First-principles data

- a-InGaZnO4 (cooling rate 270 K/ps), O atom (bonded to 2 In and 1 Ga; to 2 In, 1 Ga and 1 Zn without the defect; 3.51 Å from the defect) at interstitial H (charge +1; as a hydroxyl; nearest metals Ga at 2.6 Å, Zn at 2.7 Å, In at 2.7 Å, In at 3.0 Å and In at 3.0 Å): HSE06 on r2SCAN geometries (remark: such values missed their lab check; a learned potential made the glass; includes a lasting rearrangement of the glass) NQCC C_Q for ¹⁷O 4.36 MHz